formula & space group & case & method & lowest zone-centre optic mode frequency (negative when imaginary) [1/cm] & average high-frequency dielectric constant & polarization-averaged long-wavelength refractive index \\
\hline
tetragonal BaPb$_3$O$_4$ & I4mm, #107 & uniaxial [100] strain of +1.5% & DFT (PBEsol) & 58.17 & 6.323 & 2.514 \\